Computed values

Formula	Space group	Functional	Remark	Energy of formation [eV/atom]
ordered Cd0.2Hg0.8S0.6Te0.4	R3m	PET-MAD-S 1.6 (machine-learned potential)	-	-0.26
MoCr3W2	Amm2	revTPSS	doubtful: it includes the strain energy of another functional's geometry	0.11
Cd2Au4YLa5	I4mm	HSE	-	-0.66
NbPtMo2S8	P-6m2	HSE06+D3(BJ)	-	-0.77
Sn2C3	I-4m2	MACE-MPA-0 (machine-learned potential)	-	1.12
SnMnNa2Se4	I-4	r²SCAN	-	-0.94
GaV2C	R-3m	PET-OMat-S (machine-learned potential)	-	-0.48
InY2La	P4/mmm	GGA-PBEsol	-	-0.29
Ca3Sr2Rb	P4/mmm	HSE	doubtful: it includes the strain energy of another functional's geometry	0.10
Heusler TiPd2Sn	Fm-3m	r²SCAN	-	-0.61
Sc2CaO4	P21/m	MACE-MPA-0 (machine-learned potential)	-	-3.48
Cd2GeO4	I-42m	MACE-MPA-0 (machine-learned potential)	-	-1.50
InCuAg4	P3m1	WC	doubtful: it includes the strain energy of another functional's geometry	0.09
Hg2Zn2Se3Te	Cm	optPBE-vdW	doubtful: it includes the strain energy of another functional's geometry	-0.34
Ni2AuPtSi2	P3m1	AM05	-	-0.38
Fe2CoZn	P4mm	RPA@PBEsol	doubtful: it includes the strain energy of another functional's geometry	-0.03
TlSbF4	C2	SevenNet-l3i5 (machine-learned potential)	doubtful: it relaxed to a cell whose proportions differ from the given one's by over 8%	-2.24
HfCu2As2	P-3m1	DFT-LDA	doubtful: it includes the strain energy of another functional's geometry	-0.42
Ni2Co3Fe	P2/m	GGA-PBEsol	-	0.01
Mo2GeSi3	P4mm	HSE	-	-0.45
VIrMn	P63/mmc	DFT-LDA	doubtful: it includes the strain energy of another functional's geometry	-0.26
ordered PtS1.5Te0.5	P3m1	LDA+SOC	doubtful: it includes the strain energy of another functional's geometry	-0.42
TlLiMg3O4	Cm	r²SCAN	-	-2.26
EuGe2	I4/mmm	PET-OMat-S (machine-learned potential)	-	-0.30
PdScP	F-43m	SevenNet-l3i5+D3(BJ) (machine-learned potential)	-	-0.98
PbAgCs2F6	Fm-3m	r²SCAN	-	-2.40
Al4NiRh3	P4/mmm	MACE-MPA-0 (machine-learned potential)	-	-0.98
AlZnTi	Immm	HSE	doubtful: it includes the strain energy of another functional's geometry	-0.32
ordered CsRbAuAs0.5P0.5	Pm	PET-MAD-S 1.6 (machine-learned potential)	-	-0.58
AuPt2Mo	P4/mmm	AM05	doubtful: it includes the strain energy of another functional's geometry	-0.24
ordered Mg0.5Cd0.5Pt	I4/mmm	r²SCAN	-	-0.65
CSi9	I-4	DFT-LDA	-	0.05